Computed values

compound & system & method & remark & ¹⁷O quadrupole coupling constant (C_Q) [MHz] \\
\hline
a-InZnO (In:Zn = 2:1) & O atom (bonded to 4 Zn at 1.89 to 2.02 Å), pristine, quenched model 3 & r²SCAN with semicore states & such values missed their lab check; a learned potential made the glass & 2.06 \\